Compound & Space group & System & Functional & Remark & Result \\
\hline
amorphous Ga-Zn oxide (Ga:Zn = 1:5) & - & O atom (bonded to 4 Zn; 2.88 Å from the defect) at an O vacancy holding one H (charge +1; as H on metal; the missing O was bonded to 2 Ga and 1 Zn; nearest metals Ga at 1.7 Å, Zn at 1.8 Å, Ga at 3.0 Å, Zn at 3.5 Å and Zn at 3.5 Å) & r²SCAN & not checked against measurements; a learned potential made the glass; includes a lasting rearrangement of the glass; without the cell's charged background, about 0.2 eV higher per unit of positive charge; with the core hole its sign may differ & initial-state chemical shift of the O 1s binding energy from its mean in the defect-free film 0.09 eV; O 1s binding energy shift in the initial-state approximation, relative to the same atom without the defect 0.03 eV \\
gas-phase dissociation ScCp → Sc + Cp & - & - & B2GP-PLYP-D3(BJ)//ωB97X-D3(BJ) & not checked against measurements & bond cleavage energy at 0 K 3.54 eV \\
WO3 & P21/c & interstitial K atom & DD-RSH-CAM & a lower state may be missing; this method missed its lab check & highest stable charge state 1 e; lowest stable charge state q 0.00 e \\
freestanding (010)-oriented Hf0.5Zr0.5O2 thin film 7 cation layers thick, cut from the ferroelectric orthorhombic Pca2_1 phase & - & polar axis along c, alternating Hf and Zr planes, clean surfaces & r²SCAN+rVV10 & not checked against measurements & effective coordination number (ECoN) of cation layer 1 from the higher-vacuum-level surface 4.9; effective coordination number (ECoN) of cation layer 2 from the higher-vacuum-level surface 6.3; effective coordination number (ECoN) of cation layer 3 from the higher-vacuum-level surface 6.2; effective coordination number (ECoN) of cation layer 4 from the higher-vacuum-level surface 6.8; effective coordination number (ECoN) of cation layer 5 from the higher-vacuum-level surface 6.8; effective coordination number (ECoN) of cation layer 6 from the higher-vacuum-level surface 6.8 \\
zincblende Si0.5Ge0.5 & - & interstitial B atom, ordered-alloy cell, spin magnetization 0 μB with defect charge +1 and 1 μB with defect charge 0, defect charge +1 taken in a metastable atomic arrangement & HSE & one charge is never the lowest (negative U); such values missed their lab check & emission bandwidth at 0 K for hole capture by a center of charge 0 0.14 eV \\
Al-doped polar orthorhombic HfO2 (Pca2₁) with Al on 6.25% of cation sites and charge-compensating vacancies on 1.56% of O sites & - & epitaxial constraint: polar phase (111), biaxial strain -1%, orientation of lowest energy for this phase, 1 SQS, Hf30Al2O63 & r²SCAN+rVV10 & - & effective number of nearest neighbors of Al 5.0; average length of bonds to Al 1.895 Å; effective number of nearest neighbors of Hf 6.6; average length of bonds to Hf 2.117 Å; effective number of nearest neighbors of O 3.3; average length of bonds to O 2.101 Å \\
α-Al2O3 & - & defect pair of substitutional N on the O site and substitutional N on the O site, charge +2, spin 1, about C1 symmetry, nucleus: Al with 5 O at 1.84 to 1.97 Å and 1 N at 2.05 Å, 2.05 Å from the atom with the most spin & HSE & the isotropic part lacks core polarization & isotropic ²⁷Al HFCC 20.9 MHz; ²⁷Al anisotropic hyperfine constant b (A∥ = a + 2b) 3.77 MHz \\
platinum–bismuth neutral-atom pair in isolation & - & sign convention: + for a positive Bi end, state: lowest found & scalar-relativistic r²SCAN & - & electric dipole moment μ(r = 1.6 Å) 0.51 D; electric dipole moment μ(r = 1.8 Å) 0.50 D; electric dipole moment μ(r = 2 Å) 0.73 D; electric dipole moment μ(r = 2.2 Å) 1.09 D; electric dipole moment μ(r = 2.4 Å) 1.45 D \\
tetragonal (P42/nmc) Hf0.5Zr0.5O2 with Bi on 12.5% of the cation sites and compensating vacancies on 3.12% of the O sites & - & stress-free, one quasi-random Hf14Zr14Bi4O62 cell & r²SCAN+rVV10 & the tetragonal cell is distorted, and is tetragonal only on average & effective number of nearest neighbors of O 3.3; average length of bonds to O 2.149 Å \\
the gas-phase dissociative ionization e⁻ + GeEt3Cl → GeEt3 + Cl⁺ + 2 e⁻ & - & - & B2GP-PLYP-D3(BJ)//ωB97X-D3(BJ) & not checked against measurements & 0 K thermochemical threshold energy 17.40 eV \\
the reaction MoOCl4* → MoOCl3* + Cl* on Mo(110) precovered with 14.3 Zn per nm² & - & 1.12 nm² cell & harmonic transition-state theory on optB88-vdW//rev-vdW-DF2 & the same calculation in rev-vdW-DF2 missed its lab check on clean surfaces' barriers; DFT didn't follow the whole path; may be too fast, as any rise to the separated fragments isn't counted & log10(kf/s⁻¹) at 200 °C 8.1; log10(kf/s⁻¹) at 300 °C 8.9; log10(kf/s⁻¹) at 400 °C 9.5; log10 of the reaction probability per gas-surface collision at 300 °C 0.0 \\
Ga2S3 monolayer in the α-In2Se3 structural family & - & at +1% biaxial strain, in a form that is polar, but stacked as AbBaC, on the polar form's lattice & GGA-PBEsol & not checked against measurements & energy measured from that of the polar configuration 5.77 meV per 5-atom cell \\
an isolated pair of neutral Br and Y atoms & - & lowest electronic state found, classical scattering by the repulsive part of the potential, by centre-of-mass energy & scalar-relativistic Hartree-Fock & not checked against measurements & σm at 100 eV 5.05 Å²; σm at 300 eV 3.00 Å²; σm at 1000 eV 1.53 Å²; σm at 3000 eV 0.810 Å² \\
the reaction CH3CO* → CH3* + CO* on Rh(211) & - & - & rev-vdW-DF2 & not checked against measurements & reaction energy with each species adsorbed separately -0.61 eV \\
amorphous Si3N4 surface with 4.3 NH2 nm⁻² and 4.3 NH nm⁻² & - & reaction Mo(CO)6 → MoC6O6(NH2)* (in which the surface's Si-N bond parts, with what it took from the surface in brackets) at a full inhibitor layer of HCOOH (bound by HCOOH + NH2* → CHO2* + NH3; 4.3 per nm²), less one molecule per cell,, supercell area of 1.16 nm² & HSE06-D3(BJ)//r²SCAN+rVV10 & not checked against measurements; its edge-sharing tetrahedra may be unusually reactive; one patch of a glass that a learned potential made; the slab has a lower form & ΔE, separated reactants → adsorbed products -0.88 eV \\
the gas-phase reaction Al(CH3CH(CH2)CH3)2(dmap) → AlH(CH3CH(CH2)CH3)(dmap) + CH3C(CH2)CH3 & - & dmap: 1-dimethylamino-2-propoxide & rev-vdW-DF2//PBE0-D3(BJ) & the same calculation in ωB97M-V missed its lab check on main-group barriers & activation enthalpy at 298 K (one step) 148.4 kJ mol⁻¹ \\
two-quintuple-layer α-In2Se3 slab (tetrahedral sides adjoining the van der Waals gap) during interlayer slip from AcBbA-BcCaB to AcBbA-CaAbC & - & +4% equibiaxial strain, bottom-up stacking notation, uppercase anions & LDA & not checked against measurements; a change to the β form may be easier than sliding & sliding energy barrier 31.40 meV per unit cell; interlayer sliding barrier per unit area 2.114 meV/Å^2 \\
H_i near the a-HfO2/a-In3GaZn2O8 interface & - & interface 2, depth 5.6 Å into a-HfO2, CN(Hf) = 1 and CN(O) = 1 for charge +1, CN(Hf) = 2 for charge -1 & HISS & one site in one model; one charge is only metastable; the same calculation in HSE06 missed its lab check & Et − Ev (+1/-1), a-In3GaZn2O8 3.95 eV \\
bare Ru(0001) & - & reaction Hf(NEtMe)4 → Hf(NEtMe)3* + NEtMe* (Hf(NEtMe)4 = tetrakis(ethylmethylamido)hafnium) at a full inhibitor layer of butanethiol (bound by BuSH → C4H9S* + ½ H2; 5.7 per nm²), 1.57 nm² cell, gas at 10 Pa & transition-state theory on optB88-vdW//r²SCAN+rVV10 & not checked against measurements; a surface atom is drawn up, over an unknown barrier; from a constrained structure, not a true saddle; the final products' energy is unknown; the top may be a constrained point on the way into the layer; with estimated vibrations & log10 of the net turnover frequency in s⁻¹ at 150 °C, neglecting competing reactions -83.7; log10 of the net turnover frequency in s⁻¹ at 250 °C, neglecting competing reactions -69.1; log10 of the net turnover frequency in s⁻¹ at 350 °C, neglecting competing reactions -59.1 \\
H2S on unterminated Si(111)-(2×2) adatom/rest-atom surface & - & non-dissociative adsorption, θ = 0.65 nm⁻² & HSE06-D3//r²SCAN+rVV10 & the same calculation in r2SCAN+rVV10 missed its lab check; at best metastable, as a reacted form is lower in r2SCAN+rVV10 & adsorbate binding energy Eb (more negative = stronger binding) -0.43 eV \\
Ru replacing one Rh atom at a depth of 3.3 Å in Si-terminated RhSi(011) (MnP structure) & - & axis convention b < a < c & rev-vdW-DF2 & - & h_Ru above the clean-surface top atomic plane -3.31 Å; shift of Ru from its lattice site 0.04 Å; minimum Ru–Si interatomic distance 2.40 Å; minimum Ru–Rh interatomic distance 2.86 Å; atoms-in-molecules (AIM) charge of ruthenium -0.70 e; maximum host-atom displacement Δr_max 0.11 Å \\
gas-phase negative ion formation via e⁻ + NiCl(OH) → Ni(OH)⁻ + Cl & - & - & PBE0-D3(BJ)//ωB97X-D3(BJ) & not checked against measurements; a ground state's spin is unsure & 0 K thermochemical threshold energy 3.17 eV \\
NbCoSi & Pnma & at the r2SCAN equilibrium geometry, lattice constants ordered b < a < c & LAK + Boltzmann transport with a constant mean free path & the same calculation in r2SCAN missed its lab check; the mean Hall coefficient's sign depends on the scattering that is assumed & initial slope dρ_H/dB of the ordinary Hall resistivity for B ∥ a at 295 K (negative if electron-like) -7.53 ×10⁻¹⁰ m³/C; low-field ordinary Hall constant at 295 K for a field applied along the b direction (positive if hole-like) 8.79 ×10⁻¹⁰ m³/C; ordinary part of the weak-field Hall coefficient at 295 K for H//c (RH < 0 if electron-like) 10.9 ×10⁻¹⁰ m³/C; ordinary RH at 295 K (low-field limit, directional average, negative if electron-like) 4.05 ×10⁻¹⁰ m³/C \\
gaseous MoCl(CO)5 & - & name: pentacarbonylchloromolybdenum & ωB97M-V//ωB97X-D3(BJ) & not checked against measurements; far from the other functionals & IE_ad 7.66 eV \\